PbSnC2 [P3m1, no. 156] / r2SCAN meta-GGA (remark: without LO-TO splitting) / top zone-centre optical mode: 634 cm-1
ordered Ge1.5Si1.5N4 [R3, no. 146] / DFT (PBE) / cell volume per atom: 10.7 Å³/atom
AgCd3VO6 [R-3c] / PBE+U / cell volume per atom: 13.5 Å³/atom
MgW [Cmmm], -3% biaxial strain in the (010) plane / r2SCAN meta-GGA / electronic DOS in a window of about ±0.2 eV centered on the Fermi energy: 0.524 states/eV per atom